gaseous Co(CO)(NO)(thf), name: carbonyl(nitrosyl)(tetrahydrofuran)cobalt / ωB97M-V//ωB97X-D3(BJ) (remark: spin-contaminated) / N 2p share of the extra electron's orbital in the fragmented anion 50 % / O 2p share of the extra electron's orbital in the fragmented anion 38 % / C 2p share of the extra electron's orbital in the fragmented anion 7 % / share of the extra electron's orbital in the fragmented anion that lies outside the free atoms' occupied shells 5 % / root-mean-square radius of the extra electron's orbital in the fragmented anion 1.8 Å